DFT results

a 4-layer stack of WSe2 in AbA BaB AcA CaC stacking, sites lettered from the bottom, anions in capitals; r2SCAN+rVV10 (remark: not checked against measurements); layer 1 contribution to the CBM (layers counted from the bottom): 22 %; layer 2 contribution to the CBM (layers counted from the bottom): 42 %; layer 3 contribution to the CBM (layers counted from the bottom): 26 %; layer 4 contribution to the CBM (layers counted from the bottom): 10 %
4-monolayer WS2 film with an AbA BaB AcA CaC layer arrangement, stacking written from the bottom layer up, anion sites capitalized; HSE06 on r2SCAN+rVV10 geometries (remark: not checked against measurements); layer 1 contribution to the CBM (layers counted from the bottom): 0.00 %; layer 2 contribution to the CBM (layers counted from the bottom): 100 %; layer 3 contribution to the CBM (layers counted from the bottom): 0.00 %; layer 4 contribution to the CBM (layers counted from the bottom): 0.00 %
a 4-layer stack of InSe in AbbA CaaC AbbA BccB stacking, sites lettered from the bottom, anions in capitals; r2SCAN+rVV10 (remark: not checked against measurements); layer 1 contribution to the CBM (layers counted from the bottom): 20 %; layer 2 contribution to the CBM (layers counted from the bottom): 29 %; layer 3 contribution to the CBM (layers counted from the bottom): 30 %; layer 4 contribution to the CBM (layers counted from the bottom): 21 %
a 4-layer stack of MoSe2 in AbA CaC AcA CaC stacking, sites lettered from the bottom, anions in capitals; r2SCAN+rVV10 (remark: not checked against measurements); layer 1 contribution to the CBM (layers counted from the bottom): 8 %; layer 2 contribution to the CBM (layers counted from the bottom): 34 %; layer 3 contribution to the CBM (layers counted from the bottom): 41 %; layer 4 contribution to the CBM (layers counted from the bottom): 17 %